DFT results

Ba3TeS2(10-10) (P-3m1), outermost layer half a plane of BaTe, subsurface BaS, from the bulk band edges by hybrid DFT (HSE06) -> electron affinity 2.39 eV
BiSiTe3 (R-3), vacant Si site (VSi) by r2SCAN+rVV10 with HSE06 band edges (remark: further charges may be stable) -> (+/0) thermodynamic transition level above the valence band edge 0.06 eV, (+/0) thermodynamic transition level below the conduction band edge 1.17 eV, (0/2-) thermodynamic transition level above the valence band edge 0.20 eV, (0/2-) thermodynamic transition level below the conduction band edge 1.04 eV, (2-/3-) thermodynamic transition level above the valence band edge 1.05 eV, (2-/3-) thermodynamic transition level below the conduction band edge 0.19 eV
zinc-blende BN, complex formed by substitutional S on the N site and substitutional S on the N site (SN–SN) by DFT (r2SCAN) -> metastable (2+/+) thermodynamic transition level above the valence band edge 4.49 eV, metastable (+/0) thermodynamic transition level above the valence band edge 4.58 eV
K3Cd2SbO6 (C2/m), substitutional F on the O site (FO), 4i site, fractional coordinates 0.27, 0, 0.69, growth regime where this defect forms most readily by r2SCAN with HSE06 band edges (remark: further charges may be stable) -> energy of formation for net charge +1 with the electron chemical potential at the VBM -1.53 eV, energy of formation for net charge -1 with the electron chemical potential at the VBM 4.91 eV
LiNbxTa1−xO3 (x = 0.625) (R3c), disordered solid solution by DFT (r2SCAN) -> volume per atom 10.6 Å³/atom
Sr3GeN3(01-12) (R-3), outermost layer Sr, subsurface N, from the bulk band edges by hybrid DFT (HSE06) -> ionization potential 3.18 eV
bismuth indium chromium oxide Bi2InCrO6 (P2_1/c), (010) surface, outermost layer O, subsurface O and BiO, from the bulk band edges by r2SCAN+U -> electron affinity 3.53 eV
CaVxSn1−xO3 (x = 0.625) (Pnma), disordered solid solution by r2SCAN+U -> mixing enthalpy ΔH_mix 22.1 meV per atom, solid-solution interaction parameter W 0.471 eV per shared site, ρ 4.79 g/cm³, volume in excess of the Vegard's law prediction 0.5 %